alpha-Al₂O₃, defect pair of a substitutional Si impurity at the Al site and an Al vacancy, charge 0, spin 1, about C1 symmetry, nucleus: Al with 6 O at 1.82 to 2.00 Å, 1.94 Å from the atom with the most spin | DD-PBE0 on HSE06 geometries (remark: the isotropic part lacks core polarization) | a_iso(²⁷Al) -12.2 MHz | ²⁷Al anisotropic hyperfine constant b (A∥ = a + 2b) 0.67 MHz
AlN, substitutional O impurity at the N site, charge 0, spin 1/2, about Cs symmetry, nucleus: Al with 3 N at 1.86 to 1.87 Å and 1 O at 1.87 Å, 3.2 Å from the atom with the most spin | r2SCAN on HSE06 geometries (remark: this charge is never the stable one; the isotropic part lacks core polarization) | a_iso(²⁷Al) 19.1 MHz | ²⁷Al anisotropic hyperfine constant b (A∥ = a + 2b) 1.41 MHz
α-quartz SiO₂, substitutional Al impurity at the Si site, charge +1, spin 1, about C2 symmetry, nucleus: Al with 4 O at 1.67 to 1.80 Å, part of the defect, 1.8 Å from the atom with the most spin | PBEsol on HSE06 geometries (remark: HSE06, which gave the structure, may spread the hole too far; the isotropic part lacks core polarization) | a_iso(²⁷Al) -16.8 MHz | ²⁷Al anisotropic hyperfine constant b (A∥ = a + 2b) -0.17 MHz